First-principles data

CuSe2 (Pa-3), r2SCAN structure
functional: DFT-PBEsol
product ρλ of resistivity and mean free path (constant mean free path): 15.2 ×10⁻¹⁶ Ω m²

Laves phase Bi$_{2}$Cs, r²SCAN geometry
functional: DFT-PBEsol
remark: without dispersion, so weakly bound layers or chains may lie too far apart
product ρλ of resistivity and mean free path (constant mean free path): 15.8 ×10⁻¹⁶ Ω m²

Cu$_{2}$CaSi$_{2}$ (I4/mmm)
functional: hybrid DFT (HSE06)
remark: not checked against measurements
product ρλ of resistivity and mean free path (constant mean free path, along a): 14.1 ×10⁻¹⁶ Ω m²
product ρλ of resistivity and mean free path (constant mean free path, along c): 10.0 ×10⁻¹⁶ Ω m²
product ρλ of resistivity and mean free path (constant mean free path, averaged over directions): 12.4 ×10⁻¹⁶ Ω m²

L12 scandium trialuminide
functional: RPBE
remark: not checked against measurements
product ρλ of resistivity and mean free path (constant mean free path): 13.4 ×10⁻¹⁶ Ω m²

Cu$_{3}$Ba$_{2}$P$_{4}$ (Ibam), r²SCAN meta-GGA geometry, axes labelled b, a, c from longest to shortest
functional: LAK
product ρλ of resistivity and mean free path (constant mean free path, along a): 23.0 ×10⁻¹⁶ Ω m²
product ρλ of resistivity and mean free path (constant mean free path, along b): 43.4 ×10⁻¹⁶ Ω m²
product ρλ of resistivity and mean free path (constant mean free path, along c): 29.7 ×10⁻¹⁶ Ω m²
product ρλ of resistivity and mean free path (constant mean free path, from the conductivity's mean over directions): 29.9 ×10⁻¹⁶ Ω m²

Ga$_{13}$Nb$_{5}$ (Cmmm), r²SCAN meta-GGA geometry, axes labelled b, a, c from longest to shortest
functional: DFT-PBEsol
product ρλ of resistivity and mean free path (constant mean free path, along a): 27.8 ×10⁻¹⁶ Ω m²
product ρλ of resistivity and mean free path (constant mean free path, along b): 42.1 ×10⁻¹⁶ Ω m²
product ρλ of resistivity and mean free path (constant mean free path, along c): 20.9 ×10⁻¹⁶ Ω m²
product ρλ of resistivity and mean free path (constant mean free path, from the conductivity's mean over directions): 27.9 ×10⁻¹⁶ Ω m²

Ti$_{3}$AlC$_{2}$ (titanium aluminum carbide 312) (P6$_{3}$/mmc), r²SCAN geometry
functional: hybrid DFT (HSE06)
product ρλ of resistivity and mean free path (constant mean free path, along a): 14.9 ×10⁻¹⁶ Ω m²
product ρλ of resistivity and mean free path (constant mean free path, along c): 65.2 ×10⁻¹⁶ Ω m²
product ρλ of resistivity and mean free path (constant mean free path, from the conductivity's mean over directions): 20.1 ×10⁻¹⁶ Ω m²

half-Heusler MgNiSb (F-43m), r2SCAN structure
functional: DFT-PBEsol
product ρλ of resistivity and mean free path (constant mean free path): 10.4 ×10⁻¹⁶ Ω m²

CaNiN (calcium nickel nitride) (P4$_{2}$/mmc)
functional: TASK
remark: not checked against measurements
product ρλ of resistivity and mean free path (constant mean free path, along a): 9.31 ×10⁻¹⁶ Ω m²
product ρλ of resistivity and mean free path (constant mean free path, along c): 420 ×10⁻¹⁶ Ω m²
product ρλ of resistivity and mean free path (constant mean free path, averaged over directions): 13.8 ×10⁻¹⁶ Ω m²

L21 AlScNi$_{2}$
functional: TASK
remark: not checked against measurements
product ρλ of resistivity and mean free path (constant mean free path): 9.00 ×10⁻¹⁶ Ω m²

Ta2NiSe5 (Cmcm), r2SCAN structure, axes a < b < c
functional: r2SCAN with spin–orbit coupling
remark: without dispersion, so weakly bound layers or chains may lie too far apart
product ρλ of resistivity and mean free path (constant mean free path, along a): 49.3 ×10⁻¹⁶ Ω m²
product ρλ of resistivity and mean free path (constant mean free path, along b): 775 ×10⁻¹⁶ Ω m²
product ρλ of resistivity and mean free path (constant mean free path, along c): 415 ×10⁻¹⁶ Ω m²
product ρλ of resistivity and mean free path (constant mean free path, from the conductivity's mean over directions): 125 ×10⁻¹⁶ Ω m²

In$_{2}$Au$_{4}$K (I4/mcm), r²SCAN geometry
functional: r2SCAN with spin–orbit coupling
product ρλ of resistivity and mean free path (constant mean free path, along a): 31.5 ×10⁻¹⁶ Ω m²
product ρλ of resistivity and mean free path (constant mean free path, along c): 11.1 ×10⁻¹⁶ Ω m²
product ρλ of resistivity and mean free path (constant mean free path, from the conductivity's mean over directions): 19.5 ×10⁻¹⁶ Ω m²

fluorite-type niobium dihydride, r²SCAN geometry
functional: LAK
product ρλ of resistivity and mean free path (constant mean free path): 8.07 ×10⁻¹⁶ Ω m²

AgPd$_{5}$P (P4/mmm), r²SCAN geometry
functional: r2SCAN with spin–orbit coupling
product ρλ of resistivity and mean free path (constant mean free path, along a): 13.3 ×10⁻¹⁶ Ω m²
product ρλ of resistivity and mean free path (constant mean free path, along c): 13.0 ×10⁻¹⁶ Ω m²
product ρλ of resistivity and mean free path (constant mean free path, from the conductivity's mean over directions): 13.2 ×10⁻¹⁶ Ω m²

Al$_{9}$Ni$_{2}$Sr (P6/mmm), r²SCAN geometry
functional: LAK
product ρλ of resistivity and mean free path (constant mean free path, along a): 21.8 ×10⁻¹⁶ Ω m²
product ρλ of resistivity and mean free path (constant mean free path, along c): 16.1 ×10⁻¹⁶ Ω m²
product ρλ of resistivity and mean free path (constant mean free path, from the conductivity's mean over directions): 19.5 ×10⁻¹⁶ Ω m²

gamma-MoC (P-6m2), r2SCAN structure
functional: LAK
product ρλ of resistivity and mean free path (constant mean free path, along a): 16.7 ×10⁻¹⁶ Ω m²
product ρλ of resistivity and mean free path (constant mean free path, along c): 22.0 ×10⁻¹⁶ Ω m²
product ρλ of resistivity and mean free path (constant mean free path, from the conductivity's mean over directions): 18.1 ×10⁻¹⁶ Ω m²

BaPt2 (Fd-3m), r2SCAN structure
functional: DFT (r2SCAN)
product ρλ of resistivity and mean free path (constant mean free path): 20.4 ×10⁻¹⁶ Ω m²

boron carbide (B$_{13}$C$_{2}$), r²SCAN geometry
functional: LAK
product ρλ of resistivity and mean free path (constant mean free path, along a): 23.1 ×10⁻¹⁶ Ω m²
product ρλ of resistivity and mean free path (constant mean free path, along c): 12.8 ×10⁻¹⁶ Ω m²
product ρλ of resistivity and mean free path (constant mean free path, from the conductivity's mean over directions): 18.2 ×10⁻¹⁶ Ω m²

CaF2-type Ga$_{2}$Pt
functional: hybrid DFT (HSE06)
remark: not checked against measurements
product ρλ of resistivity and mean free path (constant mean free path): 8.11 ×10⁻¹⁶ Ω m²

Ta$_{3}$SnS$_{6}$ (P6$_{3}$/mcm), r²SCAN geometry
functional: LAK
product ρλ of resistivity and mean free path (constant mean free path, along a): 26.1 ×10⁻¹⁶ Ω m²
product ρλ of resistivity and mean free path (constant mean free path, along c): 465 ×10⁻¹⁶ Ω m²
product ρλ of resistivity and mean free path (constant mean free path, from the conductivity's mean over directions): 38.1 ×10⁻¹⁶ Ω m²

SnPd$_{2}$Y (Fm-3m), r²SCAN geometry
functional: DFT-PBEsol
remark: the lattice has imaginary phonons at 295 K in one or more functionals
product ρλ of resistivity and mean free path (constant mean free path): 14.1 ×10⁻¹⁶ Ω m²

D022 Al3Ti (I4/mmm), r2SCAN structure
functional: DFT-PBEsol
product ρλ of resistivity and mean free path (constant mean free path, along a): 14.1 ×10⁻¹⁶ Ω m²
product ρλ of resistivity and mean free path (constant mean free path, along c): 15.1 ×10⁻¹⁶ Ω m²
product ρλ of resistivity and mean free path (constant mean free path, from the conductivity's mean over directions): 14.4 ×10⁻¹⁶ Ω m²

HfB12 (Fm-3m), r2SCAN structure
functional: DFT (r2SCAN)
product ρλ of resistivity and mean free path (constant mean free path): 13.0 ×10⁻¹⁶ Ω m²

CrB-type YGe (Cmcm), r2SCAN structure, axes c < a < b
functional: hybrid DFT (HSE06)
product ρλ of resistivity and mean free path (constant mean free path, along a): 71.6 ×10⁻¹⁶ Ω m²
product ρλ of resistivity and mean free path (constant mean free path, along b): 34.7 ×10⁻¹⁶ Ω m²
product ρλ of resistivity and mean free path (constant mean free path, along c): 8.34 ×10⁻¹⁶ Ω m²
product ρλ of resistivity and mean free path (constant mean free path, from the conductivity's mean over directions): 18.4 ×10⁻¹⁶ Ω m²

purple plague (AuAl2) (Fm-3m)
functional: hybrid DFT (HSE06)
remark: not checked against measurements
product ρλ of resistivity and mean free path (constant mean free path): 10.1 ×10⁻¹⁶ Ω m²

InAg$_{2}$Mg (Fm-3m)
functional: RPBE
remark: not checked against measurements; the phonons aren't converged; the lattice has imaginary phonons at 295 K in one or more functionals
product ρλ of resistivity and mean free path (constant mean free path): 12.6 ×10⁻¹⁶ Ω m²

CuNbTe2 (P21/m), r2SCAN structure, axes b < a < c
functional: DFT-PBEsol
product ρλ of resistivity and mean free path (constant mean free path, from the conductivity's mean over directions): 38.4 ×10⁻¹⁶ Ω m²

NbPt3 (Pmmn), r2SCAN structure, axes a < c < b
functional: LAK
product ρλ of resistivity and mean free path (constant mean free path, along a): 12.9 ×10⁻¹⁶ Ω m²
product ρλ of resistivity and mean free path (constant mean free path, along b): 11.9 ×10⁻¹⁶ Ω m²
product ρλ of resistivity and mean free path (constant mean free path, along c): 27.9 ×10⁻¹⁶ Ω m²
product ρλ of resistivity and mean free path (constant mean free path, from the conductivity's mean over directions): 15.2 ×10⁻¹⁶ Ω m²

CoTaB$_{2}$ (Pnma), r2SCAN-relaxed structure, b < a < c
functional: r2SCAN with spin–orbit coupling
product ρλ of resistivity and mean free path (constant mean free path, along a): 36.6 ×10⁻¹⁶ Ω m²
product ρλ of resistivity and mean free path (constant mean free path, along b): 30.3 ×10⁻¹⁶ Ω m²
product ρλ of resistivity and mean free path (constant mean free path, along c): 29.2 ×10⁻¹⁶ Ω m²
product ρλ of resistivity and mean free path (constant mean free path, from the conductivity's mean over directions): 31.7 ×10⁻¹⁶ Ω m²

Hf$_{2}$Si (dihafnium silicide) (I4/mcm), r²SCAN geometry
functional: DFT (r2SCAN)
product ρλ of resistivity and mean free path (constant mean free path, along a): 31.6 ×10⁻¹⁶ Ω m²
product ρλ of resistivity and mean free path (constant mean free path, along c): 11.9 ×10⁻¹⁶ Ω m²
product ρλ of resistivity and mean free path (constant mean free path, from the conductivity's mean over directions): 20.4 ×10⁻¹⁶ Ω m²

SrHgSn (P63mc), r2SCAN structure
functional: r2SCAN with spin–orbit coupling
remark: its Fermi surface is small, so slight doping could change this greatly
product ρλ of resistivity and mean free path (constant mean free path, along a): 141 ×10⁻¹⁶ Ω m²
product ρλ of resistivity and mean free path (constant mean free path, along c): 235 ×10⁻¹⁶ Ω m²
product ρλ of resistivity and mean free path (constant mean free path, from the conductivity's mean over directions): 162 ×10⁻¹⁶ Ω m²

Ir$_{3}$HfB$_{4}$ (P6$_{3}$/m), r²SCAN geometry
functional: hybrid DFT (HSE06)
product ρλ of resistivity and mean free path (constant mean free path, along a): 30.4 ×10⁻¹⁶ Ω m²
product ρλ of resistivity and mean free path (constant mean free path, along c): 12.6 ×10⁻¹⁶ Ω m²
product ρλ of resistivity and mean free path (constant mean free path, from the conductivity's mean over directions): 20.7 ×10⁻¹⁶ Ω m²